DFT results

r2SCAN predicts that Sc₄Ti₂Sn₃C₃ in C2/c has a principal component of the electric field gradient at the titanium site of 3.20 ×10²¹ V/m², a Ti-site field-gradient asymmetry parameter of 0.34, a magnitude of e²qQ/h at the Ti site of 19.1 MHz and a maximum titanium nuclear quadrupole resonance (NQR) frequency of 4.05 MHz.